Simulation summary

transition-state theory on r2SCAN+rVV10 predicts that the reaction Si3H8(g) → SiH(SiH3)2* + H* (dissociative adsorption) at the two atoms of the upper terrace's last dimer (bare Si and bare Si) on otherwise H-covered Si(001)-2×1 with rebonded SB steps (4.73 nm² cell) (remark: this method missed its lab check on barriers) has a decadic logarithm of the rate per available site in 1/s, from the gas phase over the barrier, at 1 Torr and 400 °C of 2.1, a decadic logarithm of the rate per available site in 1/s, from the gas phase over the barrier, at 1 Torr and 600 °C of 1.8, a decadic logarithm of the rate per available site in 1/s, from the gas phase over the barrier, at 1 Torr and 800 °C of 1.6, a decadic logarithm of the rate per available site in 1/s, from the gas phase over the barrier, at 1 Torr and 1000 °C of 1.6, a log k (base 10, s⁻¹) referenced to the adsorbed state, T = 400 °C of 10.8 and a log k (base 10, s⁻¹) referenced to the adsorbed state, T = 600 °C of 11.1.
transition-state theory on HSE06-D3(BJ)//r2SCAN+rVV10 with a ωB97M-V cluster correction gives the reaction O-MoCl4* + GeH4 → O-MoHCl3* + GeH3Cl (ligand swap with a co-reactant; following O-H* + MoCl5 → O-MoCl4* + HCl; the grafted Mo is bonded to one O of the surface) on hydroxylated α-cristobalite SiO2(101) with 4.9 single silanols per nm² (1.63 nm² cell) (remark: not checked against measurements) a decadic logarithm of the rate per available site in 1/s, from the gas phase over the barrier, at 1 Torr and 100 °C of -6.7, a decadic logarithm of the rate per available site in 1/s, from the gas phase over the barrier, at 1 Torr and 200 °C of -4.8, a decadic logarithm of the rate per available site in 1/s, from the gas phase over the barrier, at 1 Torr and 300 °C of -3.6, a decadic logarithm of the rate per available site in 1/s, from the gas phase over the barrier, at 1 Torr and 400 °C of -2.7, a log k (base 10, s⁻¹) referenced to the adsorbed state, T = 100 °C of 1.6 and a log k (base 10, s⁻¹) referenced to the adsorbed state, T = 200 °C of 3.8.